Calculated properties

SCAN predicts that the (010) surface of AlGa2B3N6 (Cm) (12.9 Å film) (remark: doubtful: the cells may differ in a second way, such as a distortion that only some of them made, so their differences needn't come from the stated change) has an E_vac − E_VBM of 5.01 eV.